Simulation summary

Calculations on substitutional nitrogen complexed with the oxygen interstitial (N(Si)–O(i)) in Si (charge -1, C1 symmetry, local vibrational mode: the 2nd highest of 4) with PBEsol at r2SCAN's lattice yield an ω_harm (64-site cell, 1 k-point) of 748 1/cm.
With HSE06 at r2SCAN's lattice, we obtain for aluminum at the silicon position complexed with a silicon-on-nitrogen antisite defect (AlSi–SiN) in β-Si3N4 (charge +2, C1 symmetry, local vibrational mode: the highest of 3, mostly of atoms other than the defect's Al, in a phonon gap) (remark: its lab check passed, but had no case like this) a harmonic frequency of 819 1/cm.
With PBEsol at r2SCAN's lattice, we obtain for C on O's site next to Nb on Hf's site in monoclinic HfO2 in P21/c (charge +2, at a 3-fold site of O, C1 symmetry, local vibrational mode: the only one, mainly a stretch of O-C) (remark: its lab check passed, but had no case like this) a harmonic frequency of 989 1/cm.
With DFT-r2SCAN, we obtain for carbon at the oxygen position complexed with carbon at the oxygen position (CO–CO) in low quartz (SiO2) (charge -1, C1 symmetry, local vibrational mode: the highest of 2, shared by the defect's C and C, in a phonon gap) (remark: its lab check passed, but had no case like this) a harmonic frequency of 1026 1/cm and an ω_harm (both defect ¹²C → ¹³C) of 1004 1/cm.
Calculations on B on Ga's site next to F on N's site in wurtzite GaN in P63mc (charge 0, C3v symmetry, local vibrational mode: the 3rd highest of 5) with RPBE at r2SCAN's lattice (remark: may lie within the host's longitudinal optical band) yield a harmonic frequency of 777 1/cm.
With HSE06 at r2SCAN's lattice, we obtain for boron at the silicon position complexed with interstitial carbon (B(Si)–C(i)) in 4H-SiC (4H polytype, charge +1, Cs symmetry, local vibrational mode: the highest of 5, shared by the defect's B and C) a harmonic frequency of 1397 1/cm.
Calculations on the band of the antisymmetric Mo-O stretch of O bonded to three Mo (the higher in wavenumber of 2 such; 8 modes per cell) on Mo(110), with half a layer of O in threefold hollows (2×1) (1.1 nm² cell) with r2SCAN+rVV10 (remark: such values missed their lab check in r2SCAN+rVV10) yield an intensity-weighted band center in the harmonic approximation of 452 1/cm.
With rev-vdW-DF2, we obtain for the band of the bend of OH bonded to two In (one mode per cell) at the reacting site before the step O-H* + SiMe3(NMe2) → O-SiMe3* + HNMe2 on hydroxyl-terminated bixbyite In2O3(111) with 3.4 bridging OH groups per square nanometer (cell covering 1.8 square nanometres) (remark: such values missed their lab check in r2SCAN+rVV10) a harmonic vibrational frequency of 743 1/cm.
With DFT-PBEsol, we obtain for the band of the Al-O stretch of OH bonded to two Al (mixed with the motion of the slab's own bonds; one mode per cell) at the reacting site after the step O-HfCl3* + H2O → O-HfCl2(OH)* + HCl (earlier: HfCl4 binds at O-H and loses Cl as HCl) on hydroxylated alpha-Al2O3 (0001) carrying 15.3 × 10¹⁴ bridging OH/cm² (cell covering 1.4 square nanometres) (remark: such values missed their lab check in r2SCAN+rVV10; the product may have lower forms; less sure, as it couples to atoms that were held) a harmonic vibrational frequency of 692 1/cm.
Calculations on C on S's site next to interstitial H in 2H-MoS2 in P63/mmc (2H polytype, at the measured lattice, charge -1, C3v symmetry, local vibrational mode: the highest of 5, mainly a stretch of C-H) with DFT-r2SCAN yield a harmonic frequency of 3093 1/cm, a harmonic LVM frequency ω after D-for-H substitution at the defect of 2276 1/cm and a harmonic LVM frequency (defect carbon as ¹³C instead of ¹²C) of 3083 1/cm.
Calculations on the hydrogen interstitial complexed with the hydrogen interstitial (H(i)–H(i)) in monoclinic ZrO2 (charge 0, C1 symmetry, local vibrational mode: the 2nd highest of 4, a rattling of H2 mixed with its rotation, which is far from harmonic) with PBEsol at r2SCAN's lattice yield a harmonic frequency of 1184 1/cm.
With r2SCAN+rVV10, we obtain for the band of the symmetric N-C stretch of CH3 bonded to N (mixed with the rock of CH3 bonded to N; one mode per cell) at the reacting site after the step SiMe3(NMe2) → SiMe3* + NMe2* on bare AlN(10-10) (cell covering 0.9 square nanometres) (remark: the product may have lower forms) a harmonic vibrational frequency of 981 1/cm and a harmonic vibrational frequency upon H-to-D isotopic substitution of 829 1/cm.